crystal & symmetry & functional & mass density [g/cc] & ΔE vs. competing phases [meV per atom] & atomisation energy per atom [eV per atom] & DOS at E$_F$ [per eV per atom] \\
\hline
Ag2RuBr6 & R-3 & r²SCAN+rVV10 & 5.66 & -7 & 2.83 & 0.43 \\
Mo$_2$Be$_3$B$_2$ & Cmmm & r²SCAN & 5.70 & 183 & 5.17 & 0.38 \\